| compound | symmetry | case | method | energy relative to the unstrained cell [meV/atom] | mean in-plane stress, positive in tension [GPa] |
|---|---|---|---|---|---|
| RbLaIn$_2$Cl$_6$ | R3, rhombohedral | +0.8% (10-10) biaxial strain | GGA-PBEsol | 0.112 | 0.065 |